Calculated properties

rhombohedral Be<sub>2</sub>C<sub>3</sub>Ti<sub>2</sub> (01-15) surface [R-3m]; PET-MAD, on a structure that it relaxed and DFT didn't; adsorption energy of atomic chlorine with the structure optimized and evaluated by a machine-learning potential: -0.63 eV; energy of adsorption of OH from a machine-learning force field (MLFF) at the MLFF-relaxed geometry: 0.01 eV; ΔE<sub>ads</sub>(Cl) − ΔE<sub>ads</sub>(OH) (MLIP energies, MLIP-relaxed geometry): -0.64 eV